First-principles data

1. Sc2AsN (P4/mmm, no. 123): RPA@r2SCAN (remark: doubtful: the cell and its end members may not have kept one structure) excess enthalpy over a mechanical mixture of Fm-3m ScN and Fm-3m ScAs 599.0 meV/atom